DFT results

We ran HSE06 on the (111) face of cesium hexabromouranate(IV) (Cs2UBr6) in No. 225 (19.1 Å thick film) and found that its net magnetization is 0.22 μB per atom.
We ran r2SCAN on an Ag2CdSiTe4(100) slab in No. 121 (15.7 Å thick film) and found that its CBM depth below vacuum is 4.59 eV.
When Al substituting for Si (site 1 of 4) in Ge2Si in Pmm2 (1 in 16) is calculated with MS-PBEl (remark: doubtful: it includes the strain energy of another functional's geometry), the substitutional energy is 0.37 eV.
We ran r2SCAN on AgCuSn in No. 216 and found that its D(E) averaged from about 0.2 eV below to about 0.2 eV above E_F is 0.347 states/eV per atom and its average electron speed at the Fermi level is 12.04 10⁵ m/s.
When Al31GaHf8Ti8 in No. 160 is calculated with HSE06, the D(E) averaged from about 0.4 eV below to about 0.4 eV above E_F is 0.250 states/eV per atom.
We ran r2SCAN+rVV10 on an AlCl6Fr2Na(110) slab in No. 225 (7.3 Å thick film) (remark: doubtful: it includes the strain energy of another functional's geometry) and found that its surface energy γ is 0.32 J/m2.
We ran r2SCAN+SOC on CoNi5 in No. 123 and found that its net magnetization is 0.89 μB per atom.
We ran r2SCAN on the neutral Sn vacancy (VSn) in PbSeSnTe in No. 10 (32-atom simulation cell) and found that its avg. 1NN radial relaxation around the defect (+ outward, − inward) is 0.103 Å and its maximum host-atom displacement Δr_max is 0.314 Å.